Formula  Space group  Theory  Remark  Result
tetragonal Hf₈Sn  I4/mmm, No. 139  r2SCAN  metallic, and in good metals electrons carry most of the heat  K/G 2.11; speed of sound (longitudinal) 3.64 km s⁻¹; shear sound velocity 1.96 km s⁻¹; average sound velocity 2.19 km s⁻¹; Debye characteristic temperature 232 K; κ_ph,min 0.53 W m⁻¹ K⁻¹
YRu2Ge2  I4/mmm  r2SCAN  -  heat of formation -0.70 eV/atom